DFT results

MS1 gives the (10-10) ZrSc2N3 surface [P-3m1] (11.0 Å slab) a DOS within ~0.2 eV of EF of 0.196 states/eV per atom. DFT (PBEsol) gives the (100) HfBa2S2Se2 surface [I4/mmm] (12.3 Å slab) a surface energy of 0.6 J m-2. DFT (PBEsol) gives Si substituting for Al in Cu2Sb-type MnAlGe [P4/nmm] (1 in 8) a substitutional energy of 0.3 eV. r2SCAN meta-GGA gives neutral interstitial selenium in HgCd2Se3 [Cm] (30-atom supercell) a largest displacement magnitude among host-lattice atoms of 1.228 angstrom. PET-MAD-S 1.6 (machine-learned potential) predicts that Zr4Mo3WSi4 [C2/m] has a cell volume per atom of 17 A^3/atom. WC gives the (100) InIr2Ca2 surface [P4/mbm] (13.7 Å slab) a DOS within ~0.2 eV of EF of 0.496 states/eV per atom. r2SCAN meta-GGA gives the (10-10) CuY3Mg3Ge2 surface [P-62m] (6.2 Å slab) a work function φ of 3.1 eV. rMS-RPBEl predicts that Fe2Pt [Fd-3m] has a DOS within ~0.4 eV of EF of 0.590 states/eV per atom, a spin polarisation of the electronic states near the Fermi level of -25.72 % and a maximum local spin moment of 2.759 Bohr magnetons. DFT (PBEsol) predicts that La2Ca3 [R-3m] (remark: without LO-TO splitting) has a maximum zone-center phonon frequency (no LO-TO splitting) of 147 cm^-1. vdW-DF3-opt2 predicts that a (100) film of InGaN2 (about 8 Å thick ({11-20} on the underlying hexagonal axes), with Y for the outermost In) has a calculated energy gap of 1.0 eV. PBEsol+DMFT gives PbRuTeO6 [P312] a largest lasting magnetic moment of any d shell in the paramagnetic regime of 1.610 Bohr magnetons and an instantaneous d-shell moment (maximum over sites) of 2.028 Bohr magnetons. PET-OMat-S (machine-learned potential) predicts that Ni8Co3 [C2/m] has a bulk modulus K of 194 GPa.